- SrCa4O5 (C2/m), +1.6% biaxial strain in the (001) plane: rigid-ion Morse (force field) volume 14.5 Å3/atom